Simulation summary

BaCaZnS3 [Cmcm] / r²SCAN shifted to the HSE06 gap / direct-transition absorption onset at α = 1 × 10⁴ cm⁻¹: 3.76 eV / calculated absorption threshold measured from the band-gap energy: 0.63 eV / direct-transition absorption onset at α = 10 × 10⁴ cm⁻¹: 4.69 eV / 589 nm absorption coefficient due to k-conserving transitions: 0.00 per μm / photovoltaic efficiency limit of a 0.5 μm film from direct optical transitions: 0.8 %
zincospiroffite (Zn2Te3O8) / r²SCAN shifted to the HSE06 gap / direct-transition absorption onset at α = 1 × 10⁴ cm⁻¹: 4.75 eV / calculated absorption threshold measured from the band-gap energy: 0.00 eV / direct-transition absorption onset at α = 10 × 10⁴ cm⁻¹: 5.08 eV / 589 nm absorption coefficient due to k-conserving transitions: 0.00 per μm / photovoltaic efficiency limit of a 0.5 μm film from direct optical transitions: 0.0 %